When ruthenium (#225) (fully relaxed (111)[-1-12] shear deformation) is calculated with DFT (r2SCAN) (remark: not checked against measurements; approximate; only a few wavevectors were tested), the true stress at the first instability (by a soft phonon) is 17.4 GPa and the engineering shear strain at the first instability is 10.4 %.

When ruthenium(IV) oxide (#136) (rutile-type structure, shear on (010) along [001], other stresses relaxed) is calculated with DFT (r2SCAN) (remark: not checked against measurements; run without spin, though a magnetic state lies lower at the highest stress; approximate; only a few wavevectors were tested), the true stress at the first instability (by a soft phonon) is 27.9 GPa and the engineering shear strain at the first instability is 25.5 %.

We ran DFT (r2SCAN) on WSi2 (I4/mmm) (C11b structure, in tension along [111], other stresses relaxed) (remark: not checked against measurements; approximate; only a few wavevectors were tested) and found that its true stress at the first instability (by a soft phonon) is 37.5 GPa and its engineering tensile strain at the first instability is 11.4 %.

We ran DFT (r2SCAN) on aluminum phosphide (#216) (stretched along [100], otherwise unconstrained) (remark: not checked against measurements; approximate; only a few wavevectors were tested) and found that its true stress at the first instability (by a soft phonon) is 33.2 GPa and its engineering tensile strain at the first instability is 30.9 %.